DFT results

[DFT-r2SCAN] Er2O2(CN2) (P-3m1), temperature: 600 K: phonon frequency at 50% of cumulative κ_lat (grain size 100 nm) = 88 1/cm, phonon frequency at 90% of cumulative κ_lat (grain size 100 nm) = 193 1/cm